## Fr4AuBr3 in Cmmm
DFT (r2SCAN) results
mean atomic volume: 51.5 A^3/atom

## LaTlSeTe in P-6m2, in the unit cell of YTlSeTe
PET-OMat-S (machine-learned potential) results
bulk modulus B_0: 47 GPa

## In6N4PAs in P3m1, (0001) in-plane biaxial strain of +1%
DFT (r2SCAN) results
mean atomic volume: 19.2 A^3/atom

## InGa2BSb4 in R3m
r2SCAN+SOC results
near-Fermi-level density of states (DOS, window half-width ≈ 0.2 eV): 0.054 states/eV per atom

## NbTe4 in P4/mcc
PBEsol+DMFT results
computed E_gap: 0.00 eV
experiment: band gap = 0 eV (metallic, no gap)

## ordered VSi0.5Ge0.5 in Pmc21, in the unit cell of Ti2SiGe
DFT (PBEsol) results
near-Fermi-level density of states (DOS, window half-width ≈ 0.2 eV): 1.098 states/eV per atom

## TaTiCo3Cu in R3m, +1.6% uniaxial deformation along [0001]
EAM (force field) results
mean atomic volume: 13.2 A^3/atom

## Ru2CoPt4Al in P4/mmm
PET-OMat-S (machine-learned potential) results
remark: not the ground state
G_VRH: 100.4 GPa
modulus of elasticity (Hill average): 261.4 GPa
elastic constant C11: 309.5 GPa
elastic constant C12: 196.6 GPa
elastic constant C13: 162.1 GPa
elastic constant C33: 325.3 GPa

## CoNiCu in P4/nmm
DFT (r2SCAN) results
ΔE_f: 0.01 eV/atom

## Rb2LaInO4 in P2/m, in the unit cell of Rb2LaYO4
mBEEF results
computed E_g^dir: 2.580 eV

## NbMoS4, free-standing 2D crystal, isotropic in-plane strain of +1%
SevenNet-l3i5 (machine-learned potential) results
strain energy: 2.690 meV/atom
avg. in-plane σ_2D (tension > 0): 1.377 N/m

## HfSi4C5 in R3m
DFT (r2SCAN) results
remark: doubtful
directionally averaged hole effective mass (harmonic mean): 0.709 m_0